Calculated properties

## SrAlSi₂ in Pnma
r2SCAN results
mean Bader basin volume (Sr): 19.5 Å³
mean Bader basin volume (Al): 8.9 Å³
mean Bader basin volume (Si): 29.6 Å³